First-principles data

## CoFePt [#194], at 1.5 GPa
GGA-PBEsol results
lattice constant a: 4.074 Å
lattice constant c: 5.166 Å
density: 13.86 g/cm³
mean distance to the nearest neighbour: 2.429 Å
shortest distance from Fe to its first shell of neighbours: 2.352 Å
longest distance from Fe to its first shell of neighbours: 2.683 Å